DFT (r2SCAN) run on ZrTiRu (P4/nmm, #129) finished: plasma frequency ωp = 4.01 eV, square root of the mean-square Fermi velocity = 3.35 ×10⁵ m/s, electrical resistivity times electron MFP = 11.0 ×10⁻¹⁶ Ω m², plasma frequency along the direction where it is lowest = 2.68 eV, ωp,max = 4.53 eV, product of bulk resistivity and mean free path (ρ0λ) along the optimal axis = 8.61 ×10⁻¹⁶ Ω m²
DFT (r2SCAN) run on Ba3Pt2Sn4 (C2/m) finished: plasma frequency ωp = 2.96 eV, square root of the mean-square Fermi velocity = 4.79 ×10⁵ m/s, electrical resistivity times electron MFP = 31.2 ×10⁻¹⁶ Ω m², plasma frequency along the direction where it is lowest = 0.96 eV, ωp,max = 3.90 eV, product of bulk resistivity and mean free path (ρ0λ) along the optimal axis = 17.1 ×10⁻¹⁶ Ω m²
r²SCAN+rVV10 run on Sr2LaInO (P4/mmm, #123) finished: plasma frequency ωp = 0.83 eV, square root of the mean-square Fermi velocity = 2.27 ×10⁵ m/s, electrical resistivity times electron MFP = 183 ×10⁻¹⁶ Ω m², plasma frequency along the direction where it is lowest = 0.59 eV, ωp,max = 0.93 eV, product of bulk resistivity and mean free path (ρ0λ) along the optimal axis = 151 ×10⁻¹⁶ Ω m²
DFT (r2SCAN) run on HfIn3 (I4/mmm, #139) finished: plasma frequency ωp = 4.74 eV, square root of the mean-square Fermi velocity = 7.95 ×10⁵ m/s, electrical resistivity times electron MFP = 18.0 ×10⁻¹⁶ Ω m², plasma frequency along the direction where it is lowest = 4.38 eV, ωp,max = 4.91 eV, product of bulk resistivity and mean free path (ρ0λ) along the optimal axis = 17.4 ×10⁻¹⁶ Ω m²
DFT (r2SCAN) run on La3Rh4Bi2Sb2 (P-3m1, #164) finished: plasma frequency ωp = 2.90 eV, square root of the mean-square Fermi velocity = 4.03 ×10⁵ m/s, electrical resistivity times electron MFP = 25.3 ×10⁻¹⁶ Ω m², plasma frequency along the direction where it is lowest = 1.70 eV, ωp,max = 3.34 eV, product of bulk resistivity and mean free path (ρ0λ) along the optimal axis = 19.6 ×10⁻¹⁶ Ω m²
DFT (r2SCAN) run on CuAg4 (P4/nmm, #129) finished: plasma frequency ωp = 8.48 eV, square root of the mean-square Fermi velocity = 12.9 ×10⁵ m/s, electrical resistivity times electron MFP = 9.10 ×10⁻¹⁶ Ω m², plasma frequency along the direction where it is lowest = 8.42 eV, ωp,max = 8.59 eV, product of bulk resistivity and mean free path (ρ0λ) along the optimal axis = 8.97 ×10⁻¹⁶ Ω m²
DFT (r2SCAN) run on Pd5Ag4Zn (P4/mmm, #123) finished: plasma frequency ωp = 6.64 eV, square root of the mean-square Fermi velocity = 9.01 ×10⁵ m/s, electrical resistivity times electron MFP = 10.7 ×10⁻¹⁶ Ω m², plasma frequency along the direction where it is lowest = 6.39 eV, ωp,max = 6.77 eV, product of bulk resistivity and mean free path (ρ0λ) along the optimal axis = 9.70 ×10⁻¹⁶ Ω m²
DFT (r2SCAN) run on Co2NbSn (Fm-3m, #225) finished: plasma frequency ωp = 3.12 eV, square root of the mean-square Fermi velocity = 4.03 ×10⁵ m/s, electrical resistivity times electron MFP = 21.5 ×10⁻¹⁶ Ω m², spin polarization of the current = 96 %